{"compound": "alpha-Al2O3", "space_group": "R-3c", "system": "Si on Al's site next to Y on Al's site, charge -1, atom: O with 2 Al at 1.73 to 1.74 Å and 1 Y at 2.15 Å, 2.1 Å from the defect", "method": "r²SCAN ΔSCF", "remark": "such values missed their lab check", "O 1s core-level binding energy shift from the defect-free crystal [eV]": -2.22, "initial-state component of the oxygen 1s XPS chemical shift, referenced to the defect-free host [eV]": -1.99, "final-state contribution to the O 1s core-level shift relative to the perfect crystal [eV]": -0.23}
{"compound": "InSb", "space_group": "F-43m, No. 216", "system": "(111)[11-2] shear loading, all other σ_ij = 0", "method": "r2SCAN meta-GGA", "shear-induced dilatation at 21% shear strain [%]": -1.2, "shear-induced dilatation at 24.5% shear strain [%]": -1.7, "shear-induced dilatation at 28% shear strain [%]": -2.3, "shear-induced dilatation at 31.5% shear strain [%]": -3.1, "shear-induced dilatation at 35% shear strain [%]": -4.0, "shear-induced dilatation at 38.5% shear strain [%]": -5.0}
{"compound": "quartz (SiO2)", "space_group": "P3221, No. 154", "system": "Ge–Cu complex (Ge_Si–Cu_i), charge 0, spin 1/2, about C1 symmetry, nucleus: O with 1 Si at 1.60 Å and 1 Ge at 1.77 Å, 3.44 Å from the atom with the most spin", "method": "HSE06 hybrid DFT", "remark": "this charge is never the stable one", "¹⁷O isotropic hyperfine coupling constant [MHz]": -26.3, "¹⁷O dipolar hyperfine coupling T (A∥ = a_iso + 2T) [MHz]": -6.73, "¹⁷O C_Q [MHz]": -6.02, "η_EFG": 0.47, "spin density integrated over the atom's Voronoi cell [electrons]": 0.038, "atomic s spin population ρ_s (PAW sphere) [electrons]": 0.003}
{"compound": "a-GeSe", "system": "reaction Ge-Se + HF → Ge-F + H-Se of one molecule with one Ge-Se bond, post-reaction structure for one scissile bond (2.55 Å, chosen for a low TS), attacked Ge center bound to 2 Se, leaving-group Se to 2 Ge at 107° to the scissile bond", "method": "r²SCAN+rVV10", "remark": "a learned potential made the glass; the attacked bond doesn't fully break", "Bader charge on the attacked Ge atom [e]": 0.99, "QTAIM charge of the leaving Se atom [e]": -0.23, "net atomic charge of the molecule's F from Bader analysis [e]": -0.79, "Bader charge of the transferred hydrogen [e]": 0.01}